Simulation summary

Q: What does G0W0@ωB97X-D3(BJ)//ωB97X-D3(BJ) give for gaseous MoCl(PMe3) (name: chloro(trimethylphosphine)molybdenum) (remark: not checked against measurements)?
A: The negative of the energy of occupied level 1 relative to vacuum, counted from the highest, degenerate levels grouped is 7.4 eV, the negative of the energy of occupied level 2 relative to vacuum, counted from the highest, degenerate levels grouped is 7.4 eV, the negative of the energy of occupied level 3 relative to vacuum, counted from the highest, degenerate levels grouped is 8.0 eV, the negative of the energy of occupied level 4 relative to vacuum, counted from the highest, degenerate levels grouped is 9.8 eV, the negative of the energy of occupied level 5 relative to vacuum, counted from the highest, degenerate levels grouped is 9.9 eV and the negative of the energy of occupied level 6 relative to vacuum, counted from the highest, degenerate levels grouped is 10.1 eV.

Task: estimate the G0W0@ωB97X-D3(BJ)//ωB97X-D3(BJ) result for gaseous Mg(NEt2)(OH) (name: (diethylamido)(hydroxo)magnesium).
Answer: negative of the energy of occupied level 1 relative to vacuum, counted from the highest, degenerate levels grouped 7.7 eV

Q: What does G0W0@ωB97X-D3(BJ)//ωB97X-D3(BJ) give for gaseous SiHClI2 (name: chlorodiiodosilane)?
A: The negative of the energy of occupied level 1 relative to vacuum, counted from the highest, degenerate levels grouped is 9.9 eV, the negative of the energy of occupied level 2 relative to vacuum, counted from the highest, degenerate levels grouped is 10.3 eV, the negative of the energy of occupied level 3 relative to vacuum, counted from the highest, degenerate levels grouped is 10.7 eV, the negative of the energy of occupied level 4 relative to vacuum, counted from the highest, degenerate levels grouped is 11.7 eV, the negative of the energy of occupied level 5 relative to vacuum, counted from the highest, degenerate levels grouped is 12.1 eV and the negative of the energy of occupied level 6 relative to vacuum, counted from the highest, degenerate levels grouped is 13.5 eV.

Task: estimate the G0W0@ωB97X-D3(BJ)//ωB97X-D3(BJ) result for gaseous ZrCl3(OPh) (name: trichloro(phenoxo)zirconium) (remark: not checked against measurements).
Answer: negative of the energy of occupied level 1 relative to vacuum, counted from the highest, degenerate levels grouped 9.1 eV, negative of the energy of occupied level 2 relative to vacuum, counted from the highest, degenerate levels grouped 9.7 eV, negative of the energy of occupied level 3 relative to vacuum, counted from the highest, degenerate levels grouped 11.7 eV, negative of the energy of occupied level 4 relative to vacuum, counted from the highest, degenerate levels grouped 11.8 eV, negative of the energy of occupied level 5 relative to vacuum, counted from the highest, degenerate levels grouped 12.2 eV and negative of the energy of occupied level 6 relative to vacuum, counted from the highest, degenerate levels grouped 12.4 eV

Q: What does G0W0@ωB97X-D3(BJ)//ωB97X-D3(BJ) give for gaseous ReO2H (name: hydridodioxorhenium) (remark: not checked against measurements; a ground state's spin is unsure)?
A: The negative of the energy of occupied level 1 relative to vacuum, counted from the highest, degenerate levels grouped is 10.1 eV, the negative of the energy of occupied level 2 relative to vacuum, counted from the highest, degenerate levels grouped is 11.1 eV, the negative of the energy of occupied level 3 relative to vacuum, counted from the highest, degenerate levels grouped is 12.2 eV, the negative of the energy of occupied level 4 relative to vacuum, counted from the highest, degenerate levels grouped is 12.3 eV, the negative of the energy of occupied level 5 relative to vacuum, counted from the highest, degenerate levels grouped is 12.5 eV and the negative of the energy of occupied level 6 relative to vacuum, counted from the highest, degenerate levels grouped is 12.9 eV.

Q: What does G0W0@ωB97X-D3(BJ)//ωB97X-D3(BJ) give for gaseous AgCp (name: (cyclopentadienyl)silver) (remark: not checked against measurements)?
A: The negative of the energy of occupied level 1 relative to vacuum, counted from the highest, degenerate levels grouped is 7.5 eV, the negative of the energy of occupied level 2 relative to vacuum, counted from the highest, degenerate levels grouped is 11.7 eV, the negative of the energy of occupied level 3 relative to vacuum, counted from the highest, degenerate levels grouped is 11.8 eV, the negative of the energy of occupied level 4 relative to vacuum, counted from the highest, degenerate levels grouped is 12.1 eV, the negative of the energy of occupied level 5 relative to vacuum, counted from the highest, degenerate levels grouped is 12.1 eV and the negative of the energy of occupied level 6 relative to vacuum, counted from the highest, degenerate levels grouped is 12.6 eV.

Q: What does G0W0@ωB97X-D3(BJ)//ωB97X-D3(BJ) give for gaseous Ni(CO)3(N2) (name: tricarbonyl(dinitrogen)nickel) (remark: not checked against measurements)?
A: The negative of the energy of occupied level 1 relative to vacuum, counted from the highest, degenerate levels grouped is 8.2 eV, the negative of the energy of occupied level 2 relative to vacuum, counted from the highest, degenerate levels grouped is 8.2 eV, the negative of the energy of occupied level 3 relative to vacuum, counted from the highest, degenerate levels grouped is 9.1 eV, the negative of the energy of occupied level 4 relative to vacuum, counted from the highest, degenerate levels grouped is 14.8 eV, the negative of the energy of occupied level 5 relative to vacuum, counted from the highest, degenerate levels grouped is 15.8 eV and the negative of the energy of occupied level 6 relative to vacuum, counted from the highest, degenerate levels grouped is 16.1 eV.

Q: What does G0W0@ωB97X-D3(BJ)//ωB97X-D3(BJ) give for gaseous InI2 (name: indium diiodide) (remark: not checked against measurements)?
A: The negative of the energy of occupied level 1 relative to vacuum, counted from the highest, degenerate levels grouped is 8.3 eV, the negative of the energy of occupied level 2 relative to vacuum, counted from the highest, degenerate levels grouped is 9.7 eV, the negative of the energy of occupied level 3 relative to vacuum, counted from the highest, degenerate levels grouped is 9.9 eV, the negative of the energy of occupied level 4 relative to vacuum, counted from the highest, degenerate levels grouped is 10.1 eV, the negative of the energy of occupied level 5 relative to vacuum, counted from the highest, degenerate levels grouped is 10.3 eV and the negative of the energy of occupied level 6 relative to vacuum, counted from the highest, degenerate levels grouped is 10.5 eV.

Task: estimate the G0W0@ωB97X-D3(BJ)//ωB97X-D3(BJ) result for gaseous GaMe2(NH2) (name: amidodimethylgallium).
Answer: negative of the energy of occupied level 1 relative to vacuum, counted from the highest, degenerate levels grouped 9.5 eV

Task: estimate the G0W0@ωB97X-D3(BJ)//ωB97X-D3(BJ) result for gaseous Co(CO)(NO) (name: carbonyl(nitrosyl)cobalt) (remark: not checked against measurements; spin-contaminated).
Answer: negative of the energy of occupied level 1 relative to vacuum, counted from the highest, degenerate levels grouped 7.8 eV, negative of the energy of occupied level 2 relative to vacuum, counted from the highest, degenerate levels grouped 8.2 eV, negative of the energy of occupied level 3 relative to vacuum, counted from the highest, degenerate levels grouped 8.5 eV, negative of the energy of occupied level 4 relative to vacuum, counted from the highest, degenerate levels grouped 8.7 eV, negative of the energy of occupied level 5 relative to vacuum, counted from the highest, degenerate levels grouped 8.9 eV and negative of the energy of occupied level 6 relative to vacuum, counted from the highest, degenerate levels grouped 9.4 eV

Task: estimate the G0W0@ωB97X-D3(BJ)//ωB97X-D3(BJ) result for gaseous Re(O)Me (name: methyloxorhenium) (remark: not checked against measurements).
Answer: negative of the energy of occupied level 1 relative to vacuum, counted from the highest, degenerate levels grouped 7.8 eV, negative of the energy of occupied level 2 relative to vacuum, counted from the highest, degenerate levels grouped 8.6 eV, negative of the energy of occupied level 3 relative to vacuum, counted from the highest, degenerate levels grouped 8.8 eV, negative of the energy of occupied level 4 relative to vacuum, counted from the highest, degenerate levels grouped 9.4 eV, negative of the energy of occupied level 5 relative to vacuum, counted from the highest, degenerate levels grouped 11.3 eV and negative of the energy of occupied level 6 relative to vacuum, counted from the highest, degenerate levels grouped 11.8 eV

Task: estimate the G0W0@ωB97X-D3(BJ)//ωB97X-D3(BJ) result for gaseous MoOS2 (name: oxodisulfidomolybdenum) (remark: not checked against measurements).
Answer: negative of the energy of occupied level 1 relative to vacuum, counted from the highest, degenerate levels grouped 9.3 eV, negative of the energy of occupied level 2 relative to vacuum, counted from the highest, degenerate levels grouped 10.1 eV, negative of the energy of occupied level 3 relative to vacuum, counted from the highest, degenerate levels grouped 10.3 eV, negative of the energy of occupied level 4 relative to vacuum, counted from the highest, degenerate levels grouped 10.9 eV, negative of the energy of occupied level 5 relative to vacuum, counted from the highest, degenerate levels grouped 11.9 eV and negative of the energy of occupied level 6 relative to vacuum, counted from the highest, degenerate levels grouped 12.0 eV

Task: estimate the G0W0@ωB97X-D3(BJ)//ωB97X-D3(BJ) result for gaseous PH(NMe2) (name: (dimethylamido)hydridophosphorus) (remark: not checked against measurements).
Answer: negative of the energy of occupied level 1 relative to vacuum, counted from the highest, degenerate levels grouped 7.0 eV, negative of the energy of occupied level 2 relative to vacuum, counted from the highest, degenerate levels grouped 9.6 eV, negative of the energy of occupied level 3 relative to vacuum, counted from the highest, degenerate levels grouped 10.3 eV, negative of the energy of occupied level 4 relative to vacuum, counted from the highest, degenerate levels grouped 10.6 eV, negative of the energy of occupied level 5 relative to vacuum, counted from the highest, degenerate levels grouped 10.8 eV and negative of the energy of occupied level 6 relative to vacuum, counted from the highest, degenerate levels grouped 13.3 eV

Task: estimate the G0W0@ωB97X-D3(BJ)//ωB97X-D3(BJ) result for gaseous Nb(CF3)Cl4 (name: tetrachloro(trifluoromethyl)niobium) (remark: not checked against measurements).
Answer: negative of the energy of occupied level 1 relative to vacuum, counted from the highest, degenerate levels grouped 11.1 eV, negative of the energy of occupied level 2 relative to vacuum, counted from the highest, degenerate levels grouped 11.9 eV, negative of the energy of occupied level 3 relative to vacuum, counted from the highest, degenerate levels grouped 12.2 eV, negative of the energy of occupied level 4 relative to vacuum, counted from the highest, degenerate levels grouped 12.5 eV, negative of the energy of occupied level 5 relative to vacuum, counted from the highest, degenerate levels grouped 12.9 eV and negative of the energy of occupied level 6 relative to vacuum, counted from the highest, degenerate levels grouped 13.0 eV

Q: What does G0W0@ωB97X-D3(BJ)//ωB97X-D3(BJ) give for gaseous AuCl(PMe3) (name: chloro(trimethylphosphine)gold) (remark: not checked against measurements)?
A: The negative of the energy of occupied level 1 relative to vacuum, counted from the highest, degenerate levels grouped is 9.2 eV, the negative of the energy of occupied level 2 relative to vacuum, counted from the highest, degenerate levels grouped is 9.6 eV, the negative of the energy of occupied level 3 relative to vacuum, counted from the highest, degenerate levels grouped is 10.3 eV, the negative of the energy of occupied level 4 relative to vacuum, counted from the highest, degenerate levels grouped is 10.8 eV, the negative of the energy of occupied level 5 relative to vacuum, counted from the highest, degenerate levels grouped is 11.6 eV and the negative of the energy of occupied level 6 relative to vacuum, counted from the highest, degenerate levels grouped is 13.2 eV.

Task: estimate the G0W0@ωB97X-D3(BJ)//ωB97X-D3(BJ) result for gaseous IrCp(NH3) (name: ammine(cyclopentadienyl)iridium) (remark: not checked against measurements).
Answer: negative of the energy of occupied level 1 relative to vacuum, counted from the highest, degenerate levels grouped 5.8 eV, negative of the energy of occupied level 2 relative to vacuum, counted from the highest, degenerate levels grouped 6.5 eV, negative of the energy of occupied level 3 relative to vacuum, counted from the highest, degenerate levels grouped 6.6 eV, negative of the energy of occupied level 4 relative to vacuum, counted from the highest, degenerate levels grouped 7.0 eV, negative of the energy of occupied level 5 relative to vacuum, counted from the highest, degenerate levels grouped 7.2 eV and negative of the energy of occupied level 6 relative to vacuum, counted from the highest, degenerate levels grouped 7.4 eV